Simulation summary

According to transition-state theory on r2SCAN+rVV10, the reaction H* + H* → H2(g) (recombinative desorption) at the two atoms of one dimer (Ge-H and Ge-H) on H-covered Ge(001)-2×1 (surface cell area 2.56 nm²) (remark: this method missed its lab check on barriers) has a log10[k(300 °C)/s⁻¹] of -4.3, a log10[k(400 °C)/s⁻¹] of -1.6 and a log10[k(500 °C)/s⁻¹] of 0.4.
At the ωB97M-V//ωB97X-D3(BJ) level, gaseous SiF3(O2CH) (name: trifluoro(formato)silane) (remark: not checked against measurements) shows a vertical ionization potential of 11.97 eV, an adiabatic IP of 11.27 eV, an adiabatic electron affinity E_ea of 0.45 eV and a VDE of the anion of 2.58 eV.
According to PBEsol + Boltzmann transport with a constant mean free path, La3Sn4 (space group Cmcm) (r2SCAN structure, axes a < b < c) (remark: the same calculation in r2SCAN missed its lab check) has a normal Hall coefficient at 295 K (low field along a, negative for n-type conduction) of 2.74 ×10⁻¹⁰ m³/C, a 295 K ordinary Hall coeff. (low field, B along b, − for electrons, + for holes) of 15.0 ×10⁻¹⁰ m³/C, a low-field ordinary Hall coefficient R_H at 295 K for B ∥ c of 11.0 ×10⁻¹⁰ m³/C and a direction-averaged ordinary low-field Hall coefficient R_H at 295 K (negative for electrons) of 9.58 ×10⁻¹⁰ m³/C.
At the r2SCAN + spin-orbit coupling + Boltzmann transport with a constant mean free path level, CaNiGe2 (space group Cmcm) (r2SCAN-relaxed structure, c < a < b) (remark: the same calculation in r2SCAN missed its lab check) shows an apparent carrier concentration from the magnitude of the mean Hall coefficient at 295 K of 4.88 ×10²² cm⁻³ and a μ_H/λ at 295 K (mean free path λ in nm) of 0.936 cm²/(V s).
According to ωB97M-V//ωB97X-D3(BJ), gaseous GeCl2(OEt) (name: dichloro(ethoxo)germanium) has a change in cation energy upon geometry optimization from the neutral structure of -1.17 eV and an anion relaxation energy (E_relaxed − E_neutral geometry) of -1.11 eV.
At the r2SCAN meta-GGA level, an iridium-for-silicon substitution in 3C-SiC shows a Bader charge of the Ir atom in charge state +2 of 0.74 e, a Bader charge of the Ir atom in charge state +1 of 0.65 e and a Bader charge of the Ir atom in charge state 0 of 0.55 e.
At the HSE06 on r2SCAN geometries level, a Ga atom (bonded to 4 O; 2.68 Å from the defect) at an O vacancy (charge +2; the missing O was bonded to 2 In and 1 Ga; nearest metals In at 2.1 Å, In at 2.3 Å, Ga at 2.7 Å, Ga at 3.3 Å and Ga at 3.9 Å) in reduced-density amorphous InGaZnO4 (ρ = 4.75 g cm⁻³) (remark: such values missed their lab check; a learned potential made the glass) shows a C_Q(⁷¹Ga) of 14.5 MHz.
At the ωB97M-V//PBE0-D3(BJ) level, the gas-phase reaction Al(CH3CH(CH2)CH3)2(CH2CHCH2) → AlH(CH3CH(CH2)CH3)(CH2CHCH2) + CH3C(CH2)CH3 (remark: this method missed its lab check on main-group barriers; a bond opens before this saddle, over an unknown barrier) shows a ΔH‡(298 K), single step of 113.2 kJ/mol.
According to r2SCAN+rVV10, initially clean RuAl(110) after adsorption of 4.0 S atoms per nm² (surface unit cell of 1.00 nm²) (remark: r2SCAN+rVV10's magnetism here may be an artefact; this method missed its lab check on level shifts) has a work function Φ of 5.22 eV and a work function change relative to the unmodified surface of 0.39 eV.
At the RPBE-D3//r2SCAN+rVV10 level, Sb(OEt)3 adsorbed on hydroxylated α-Al2O3(0001), with 15.3 bridging OH per nm² (coverage 0.73 per nm², intact) (remark: not checked against measurements) shows an adsorption energy E_ads (negative = exothermic) of -1.28 eV.
At the transition-state theory on HSE06-D3(BJ)//r2SCAN+rVV10 level, HfI4 adsorbed on a full inhibitor layer of ethanol (bound by EtOH + OH* → C2H5O* + H2O; 5.9 per nm²) on a-HfO2 (6.7 OH/nm²) (1.19 nm² surface unit cell) (remark: not checked against measurements; one patch of a glass that a learned potential made; with estimated vibrations) shows an E_a(molecular desorption, 250 °C) in the Arrhenius rate law of 0.97 eV, a lg(k_des/s⁻¹), molecular desorption, T = 150 °C of 6.3, a lg(k_des/s⁻¹), molecular desorption, T = 250 °C of 8.5 and a lg(k_des/s⁻¹), molecular desorption, T = 350 °C of 10.0.
At the HSE06 hybrid DFT level, free-standing monolayer 2H-WSe2 with O replacing Se next to a vacancy of Se in the opposite Se plane shows a most stable charge state for E_F at midgap of 0.00 e, a highest thermodynamically stable charge state of 0.00 e and a q_min (stable charge states) of -1 e.
According to PW6B95-D3(BJ)//ωB97X-D3(BJ), the gas-phase reaction Hf(N(CH3)2)3Cp + Si(NH2)4 → Hf(NHSi(NH2)3)(N(CH3)2)2Cp + HN(CH3)2 (second reactant: a molecular model of an amino group; surface modeled: silicon nitride) (remark: not checked against measurements; another of the model's groups binds in the highest saddle, which may lie too low) has an enthalpy barrier at 298 K with respect to the free reactants on the singlet potential energy surface of -7.9 kJ/mol.
According to transition-state theory with Eckart tunneling on CCSD(T)//ωB97X-D3(BJ), the gas-phase reaction H2O + Si(CH3)(OSiH3)3 → CH4 + Si(OH)(OSiH3)3 (second reactant: a molecular model of a methyl; surface modeled: a low-k organosilicate) (remark: not checked against measurements) has a log₁₀ of the rate coefficient in cm³ molecule⁻¹ s⁻¹ at 100 °C in the high-pressure limit of -40.1, a log₁₀ of the rate coefficient in cm³ molecule⁻¹ s⁻¹ at 200 °C in the high-pressure limit of -34.7, a log₁₀ of the rate coefficient in cm³ molecule⁻¹ s⁻¹ at 300 °C in the high-pressure limit of -31.1 and a log₁₀ of the rate coefficient in cm³ molecule⁻¹ s⁻¹ at 400 °C in the high-pressure limit of -28.5.
At the r2SCAN meta-GGA level, Cl substituting for Si at the coincidence interface of tetragonal MoSi2(110) with Si-terminated 3C-SiC(111) (substitutional at the Si site under greatest compression, 0.71 nm² per solute, 4:9 supercell matching, rotation 0.1°, in-plane strain in SiC of -2% and -2.3%) (remark: not checked against measurements; an idealized interface, with no sites tried inside the SiC) shows an E_seg relative to a substitutional site in bulk MoSi2 (negative if bound) of -1.00 eV.
At the CCSD(T) with measured sublimation enthalpies level, the reaction Rh(hfac)(CO)2(g) + 3 (CH3)2NNH2(g) → Rh(s) + 3 CH3NCH2(g) + 3 HCN(g) + 4 CO(g) + 1/2 H2(g) + 6 HF(g) (hfac: hexafluoroacetylacetonate) shows a reaction enthalpy at 298 K of 1.66 eV.